Simulation summary

Within the study of adsorption in HSE06 (starting from r²SCAN's structures), the (121) face of CuIn5Te8 (space group No. 5) (slab: large) is found to have a HSE06 adsorption energy of CO of -0.59 eV.
CaLa2Sb2 (space group No. 139) was studied in r²SCAN+rVV10, where its density equals 5.61 g/cm^3, its formation energy ΔEcp relative to the most competing phases equals 35 meV/atom, its cohesive energy of the solid equals 4.47 eV/atom and its total density of states (TDOS) at EF equals 0.43 per eV per atom.